fcc Cu(111) on vacancy-ordered double perovskite Cs<sub>2</sub>ZrCl<sub>6</sub>(111) / r2SCAN+rVV10 / shortest distance across 3.07 Å / interface dipole 1.07 eV
junction between InGaAs (25% In) and In<sub>0.3125</sub>Al<sub>0.5</sub>Ga<sub>0.1875</sub>As, (001) orientation, at the in-plane lattice constant of In<sub>0.25</sub>Ga<sub>0.75</sub>As / HSE06 with spin–orbit coupling / electron barrier from the first layer into the second 0.473 eV / hole barrier from the first layer into the second 0.248 eV / computed first layer's gap 0.883 eV / computed second layer's gap 1.60 eV
R-3m PtCoO2(0001) on P63/mmc Pr(0001) / r2SCAN+rVV10 / work of separation 5.50 J/m² / shortest distance across 2.57 Å / contact potential 1.90 eV
junction between SrSnO<sub>3</sub> and BiSc<sub>0.25</sub>In<sub>0.75</sub>O<sub>3</sub>, (001) orientation, at the in-plane lattice constant of BiSc<sub>0.25</sub>In<sub>0.75</sub>O<sub>3</sub> / a dielectric-dependent hybrid with spin–orbit coupling (remark: this method failed a lab check: barrier for electrons) / electron barrier from the first layer into the second 0.735 eV
face-centered cubic Ac(111) on cubic SrF<sub>2</sub>(111) / r2SCAN+rVV10 / shortest distance across 2.65 Å / interface dipole 1.47 eV
Ibam SiSe2(010) on F-43m ScNiBi(110) / r2SCAN+rVV10 with HSE06 band edges / valence offset (film less substrate) -1.59 eV / conduction offset (film less substrate) 0.866 eV
film of cubic BaF<sub>2</sub>(110) on monoclinic ScTaO<sub>4</sub>(110) / r2SCAN+rVV10 with HSE06 band edges / valence offset (film less substrate) -1.97 eV / conduction offset (film less substrate) 1.07 eV
SnSe<sub>2</sub>/GaS van der Waals heterostructure / r2SCAN+rVV10 / binding energy 12.5 meV/Å² / spacing 3.50 Å / interface dipole 0.0261 eV
NiO<sub>6</sub>SrTe (P312, No. 149) / r2SCAN+rVV10 / bulk modulus 116 GPa
Fd-3m Si(100) on P21/c Ca3WO6(010), fit 3 / r2SCAN+rVV10 / work of separation 1.60 J/m² / shortest distance across 1.65 Å / interface dipole 1.99 eV
Fm-3m NaCl(100) on Pbam PbZrO3(100) / r2SCAN+rVV10 with HSE06 band edges / valence offset (film less substrate) -1.97 eV / conduction offset (film less substrate) 1.18 eV
anti-ThCr2Si2-type Gd<sub>2</sub>BiO<sub>2</sub>(001) on cubic BaO(100) / r2SCAN+rVV10 / shortest distance across 2.29 Å / interface dipole 3.19 eV
cubic KBr(100) on cubic RuSi(100) / r2SCAN+rVV10 / work of separation 0.831 J/m² / shortest distance across 2.67 Å / interface dipole -1.57 eV
Hf(CN2)2 (Pbcn) / DFT (r2SCAN) / net magnetic moment 0.00 μB/atom
W(111)–ML α-In<sub>2</sub>Se<sub>3</sub> (octahedral In down) interface / r2SCAN+rVV10 with HSE06 band edges (remark: the sheet didn't stay whole; this method failed a lab check: a barrier's change between two contacts, against spectra) / electron barrier -0.233 eV / hole barrier 1.77 eV
cubic RbF(100) on cubic SrTiO<sub>3</sub>(110), coincidence cell 3 / r2SCAN+rVV10 / work of separation 0.565 J/m² / shortest distance across 1.99 Å / interface dipole -2.63 eV
P-3m1 ZrTe2(0001) on P42/mnm SnO2(100), fit 2 / r2SCAN+rVV10 with HSE06 band edges (remark: this method failed a lab check: a barrier's change between two metals on one substrate) / electron barrier -0.244 eV / hole barrier 3.10 eV
In<sub>2</sub>Pt<sub>3</sub>Sn (P6/mmm, No. 191), (0001) surface / DFT (r2SCAN) / surface energy 0.77 J/m2
MgO<sub>4</sub>SiV (Imma, No. 74) / hybrid DFT (HSE06) / computed band gap 3.93 eV
interface between Al and In<sub>2</sub>AsP(110) / r2SCAN with HSE06 band edges (remark: this method failed a lab check: a barrier's change between two contacts on one III–V crystal; this method failed a lab check: a barrier's change between two nitrides or other such compounds on Si or Ge) / electron barrier -0.108 eV / hole barrier 0.859 eV
In<sub>3</sub>Pt<sub>10</sub>Sn<sub>3</sub> (R3m, No. 160), (0001) surface / DFT (r2SCAN) / surface energy 0.69 J/m2
P63mc InN(10-10) on P63/mmc YCuO2(10-10) / r2SCAN+rVV10 with HSE06 band edges / valence offset (film less substrate) -0.335 eV / conduction offset (film less substrate) -3.58 eV
ScZr6N8 (Fm-3m) / r2SCAN+rVV10 / work of adhesion to MgO(001) by r2SCAN+rVV10 1.13 J/m²
Ni(001) on ZnO(10−10) (wurtzite structure) / r2SCAN+rVV10 with HSE06 band edges / electron barrier 0.244 eV; vs measured: Ni on ZnO: Schottky barrier for electrons 0.613 eV (MBE film on sapphire, I-V)
junction between SiGe (96.875% Ge) and Si<sub>0.28125</sub>Ge<sub>0.65625</sub>Sn<sub>0.0625</sub>, (001) orientation, at the in-plane lattice constant of Si<sub>0.375</sub>Ge<sub>0.625</sub> / HSE06 with spin–orbit coupling / electron barrier from the first layer into the second -0.0952 eV / hole barrier from the first layer into the second 0.114 eV / computed first layer's gap 0.729 eV / computed second layer's gap 0.748 eV
film of cubic Cs<sub>2</sub>GeF<sub>6</sub>(111) on monoclinic V<sub>2</sub>O<sub>5</sub>(001) / r2SCAN+rVV10 with HSE06 band edges / valence offset (film less substrate) 0.267 eV / conduction offset (film less substrate) 6.23 eV
film of orthorhombic MoO<sub>3</sub>(100) on cubic GaN(110) / r2SCAN+rVV10 with HSE06 band edges / valence offset (film less substrate) -2.32 eV / conduction offset (film less substrate) -2.12 eV
junction between SiGe (81.25% Ge) and SiGe (46.875% Ge), (001) orientation, at the in-plane lattice constant of Si<sub>0.5</sub>Ge<sub>0.5</sub> / HSE06 with spin–orbit coupling / electron barrier from the first layer into the second -0.206 eV / hole barrier from the first layer into the second 0.349 eV / computed first layer's gap 0.812 eV / computed second layer's gap 0.955 eV
film of α-CaF<sub>2</sub>(110) on monoclinic SrBi<sub>2</sub>O<sub>4</sub>(100) / r2SCAN+rVV10 with HSE06 band edges / valence offset (film less substrate) -3.14 eV / conduction offset (film less substrate) 2.82 eV
4H-SiC with a Si<sub>0.8</sub>Al<sub>0.2</sub>O<sub>0.76</sub>N<sub>0.76</sub> overlayer / DFT (r2SCAN) (remark: a learned potential made the glass) / insulator density 2.58 g/cm³ / insulator's optical permittivity 2.96
inverse perovskite Ti<sub>3</sub>InN(111) on hexagonal AlN(0001)A, coincidence cell 2 / r2SCAN+rVV10 / shortest distance across 2.00 Å / interface dipole -0.211 eV
junction between InGaAs (75% In) and In<sub>0.25</sub>Al<sub>0.75</sub>As<sub>0.5625</sub>Sb<sub>0.4375</sub>, (001) orientation, at the in-plane lattice constant of InP / HSE06 with spin–orbit coupling / electron barrier from the first layer into the second 1.10 eV / hole barrier from the first layer into the second -0.0570 eV / computed first layer's gap 0.448 eV / computed second layer's gap 1.49 eV